DFT results

According to DFT (PBEsol), a neutral O-site vacancy (VO) in Li$_{3}$SrNb$_{4}$O$_{12}$ (Im$\bar{3}$, #204) (40 atoms per supercell) has a DOS near E$_{F}$ (about ±0.4 eV) of 0.218 states/eV per atom.
At the DFT (PBEsol) level, Re substituting for Pt in A15 Cr3Pt (Pm-3n) (12.5% Re) shows a DOS near E$_{F}$ (about ±0.4 eV) of 1.296 states/eV per atom.
At the HSE06+D3(BJ) level, neutral O in an interstitial position (O$_{i}$) in PtNb$_{2}$Se$_{6}$ (C2/m, #12) (27 atoms per supercell) shows a DOS near E$_{F}$ (about ±0.4 eV) of 0.142 states/eV per atom.
At the DFT (PBEsol) level, Rh substituting for Nb in β-Nb2C (P-31m) (1 in 18) shows a DOS near E$_{F}$ (about ±0.4 eV) of 0.464 states/eV per atom.